Calculations on monolayer CdI2 stacked on monolayer Bi2Te2S with HSE06 with r2SCAN's spin-orbit shift yield a calculated bandgap of CdI2 of 3.12 eV.
With HSE06 with r2SCAN's spin-orbit shift, we obtain for monolayer SiH stacked on monolayer Bi2Te2S a calculated bandgap of SiH of 2.91 eV.